Simulation summary

formula; symmetry; case; theory; result
Sr2Rh3Ga; R-3m; -; G0W0@r²SCAN; "G0W0 quasiparticle lifetime of electrons 2 eV above the Fermi level 6.3 fs; inelastic mean free path (IMFP) of 2 eV electrons from G₀W₀ 3.6 nm; inelastic mean free path (IMFP) of 5 eV electrons from G₀W₀ 0.9 nm; G0W0 quasiparticle lifetime of holes 2 eV below the Fermi level 2.5 fs; inelastic mean free path (IMFP) of 2 eV holes from G₀W₀ 0.5 nm"
FeCo4Al3; Im-3m; start: r²SCAN; G0W0@r²SCAN; "G0W0 quasiparticle lifetime of electrons 2 eV above the Fermi level 8.3 fs; inelastic mean free path (IMFP) of 2 eV electrons from G₀W₀ 2.7 nm; G0W0 quasiparticle lifetime of holes 2 eV below the Fermi level 4.0 fs; inelastic mean free path (IMFP) of 2 eV holes from G₀W₀ 0.6 nm; inelastic mean free path (IMFP) of 5 eV electrons from G₀W₀ 1.3 nm; λ_maj/λ_min for electrons at 2 eV (G0W0) 3.98"